Computed values

MACE-MPA-0 (machine-learned potential) predicts that Cd1 O10 Sn4 Zn1 in Amm2 has a K0 of 131 GPa.
DFT-LDA gives Al2 Ga1 In1 S6 in R3 (+3.6% biaxial strain parallel to (11-20), zero out-of-plane strain) a harmonic average of the effective mass of holes over crystal directions of 0.617 mₑ, a strain energy of 29.27 meV/atom and an average in-plane normal stress (+ tensile, − compressive) of 6.845 GPa.
SevenNet-0 (machine-learned potential) predicts that Co2 Hf3 Si3 in Cmcm has a formation energy from the elements of -0.87 eV/atom.
PBE+D3(BJ) gives Br1 P1 Ti1 in P3m1 (remark: doubtful) an εs of 28.4.